a free-standing (100) film of 6 cation layers cut from rutile (P42/mnm) TiO2, 2×2 cell, with 5 HF taken up on each face per 54 Å² cell
functional: PBEsol on r²SCAN+rVV10 geometries
remark: not checked against measurements; these methods wrongly put other TiO2 phases below rutile
energy relative to bulk rutile (P42/mnm) and isolated HF at 0 K: -264.2 meV per cation